DFT results

[DFT-HSE06] amorphous Al2O3 film on amorphous In3GaZn2O8, Ga atom (bonded to 4 O at 1.79 to 1.89 Å; 2.5 Å from the defect's centre; 0.7 Å into the amorphous In3GaZn2O8 from the interface) at an O vacancy with added H (charge +3; 2.2 Å into the amorphous In3GaZn2O8 from the interface) in a stack (remark: one small model of the interface; includes a wider rearrangement of the stack; atoms move off their sites; the passivant doesn't stay bonded at the defect): ground-state Ga partial charge from intrinsic atomic orbitals = 1.13 e
[LAK on r2SCAN geometries] amorphous In-Ga-Zn-O (In:Ga:Zn = 5:1:6), O atom (bonded to 1 In, 1 Ga and 1 Zn; 3.48 Å from the defect) at interstitial H (charge +1; as a hydroxyl; nearest metals Zn at 2.5 Å, Zn at 2.6 Å, In at 2.7 Å, In at 3.0 Å and Zn at 3.3 Å) (remark: such values missed their lab check; a learned potential made the glass): NQCC C_Q for ¹⁷O = 3.44 MHz
[HSE06 on r2SCAN geometries] amorphous InGaZnO4 of low density (4.75 g/cm³), Ga atom (bonded to 4 O at 1.77 to 1.91 Å), defect-free, quenched sample 4 (remark: such values missed their lab check; a learned potential made the glass): ⁷¹Ga quadrupole coupling constant (C_Q) = -26.3 MHz
[DFT-PBEsol] Y5Si3H in P6_3/mcm, hexagonal, cell and coordinates from the r²SCAN meta-GGA (remark: a lower, magnetic state may exist): ρ₀λ product along a (constant mean free path approximation) = 38.3 ×10⁻¹⁶ Ω m², (ρ₀λ)_c, constant mean free path = 20.4 ×10⁻¹⁶ Ω m², ρλ product (constant mean free path, from the direction-averaged conductivity) = 29.7 ×10⁻¹⁶ Ω m²
[DFT-HSE06] Pd5TlSe in P4/mmm, tetragonal, cell and coordinates from the r²SCAN meta-GGA: average carrier speed at the Fermi level = 5.34 ×10⁵ m/s
[ωB97M-V//r2SCAN+rVV10 with a CCSD(T) cluster correction] otherwise H-terminated Si(001)-(2×1), reaction SiH2Cl* → SiH* + HCl(g) (elimination from an adsorbed fragment; the group's Cl leaves with one of its own H atoms) at the two atoms of one dimer (Ge-SiH2Cl and Ge-H), slab model with a 2.36 nm² lateral cell (remark: not checked against measurements): reaction energy ΔEr to the isolated products = 2.85 eV, ΔE(ads. products), pre-desorption reaction energy = 2.65 eV, desorption energy of the gas-phase product = 0.20 eV
[PBEsol ΔSCF on r2SCAN+rVV10 geometries] (0001) face of SiC (4H polytype) bearing one OH per uppermost Si atom, Br atom (bonded to Hf; accepting an H bond from O; one of 4 alike) of intact adsorbed HfBr4, adsorbate coverage of 1.02 per nm² (remark: not checked against measurements; an idealized termination): Br 3d5/2 binding energy shift relative to Br bonded to Hf in gas-phase HfBr4 = -3.35 eV
[scalar-relativistic r2SCAN] an isolated pair of neutral Na and K atoms, lowest electronic state found, spin-unrestricted: net number of unpaired electrons at 0.4 Å = 2, net number of unpaired electrons at 0.5 Å = 2, net number of unpaired electrons at 0.6 Å = 2, net number of unpaired electrons at 0.7 Å = 2, net number of unpaired electrons at 0.8 Å = 0.00, net number of unpaired electrons at 0.9 Å = 0.00